Calculated properties

r²SCAN+rVV10 predicts that HgGeS (space group P3m1, no. 156) (-1.2% biaxial strain parallel to (0001)) has a strain normal to the (0001) plane of 1.130 %.
DFT-r2SCAN predicts that BeCd3Se4 (space group I-42m) has a lowest optical phonon at the zone centre (negative if imaginary) of 50.13 cm⁻¹, a mean electronic relative permittivity of 6.339 and a long-wavelength refractive index (mean over directions) of 2.518.
DFT-PBEsol gives Cd2Mg5O7 (space group R3m) a density of 4.165 g/cm³, a mean distance to the nearest neighbour of 1.997 Å, a lattice constant a of 3.306 Å, a lattice constant c of 57.91 Å and a mean distance from the O site to its 4 nearest neighbours of 2.044 Å.
DFT-HSE06 predicts that HfZrCN (space group Pmm2, no. 25) has a theoretical band gap of 0.0 eV.
DFT-HSE06 predicts that LaPdIn2Si (space group Imm2, no. 44) has a formation energy of -0.7 eV/atom.
MACE-MPA-0 (machine-learned potential) predicts that LiCaZn4Ga2Al2 (space group C222, no. 21) has a volume of 19 Å³/atom.
PET-OMat-S (machine-learned potential) predicts that Zr2MoAu (space group Fm-3m, no. 225) has a lowest optical phonon at the zone centre (negative if imaginary) of 124.3 cm⁻¹.
DFT (LDA) gives Co3Ga2Ge (space group Cmmm) (+3.6% shear strain between [100] and [001]) a magnetic moment of 0.2 μB/atom.